With DFT (PBEsol), we obtain for ordered Mg0.5Cd0.25Zn0.25O in P3m1 (remark: without LO-TO splitting) a highest-frequency Γ mode without LO–TO splitting of 615 1/cm.

Calculations on In6P2As3Sb in P3m1 with r2SCAN meta-GGA (remark: without LO-TO splitting) yield a highest-frequency Γ mode without LO–TO splitting of 320 1/cm.